Computed values

wurtzite aluminum nitride (space group P6$_{3}$mc), interstitial P (P$_{i}$), defect charge of -1 by hybrid DFT (HSE06) → P–Al distance (3rd to 4th nearest Al atoms) 2.48 Å, P–Al stretching force constant for the 3rd to 4th nearest Al atoms 2.6 eV/Å²
zinc-blende AlP (space group F-43m) by DFT (r2SCAN) → P–Al distance to the 4 nearest Al neighbors 2.37 Å, P–Al stretching force constant for the 4 nearest Al neighbors 6.3 eV/Å²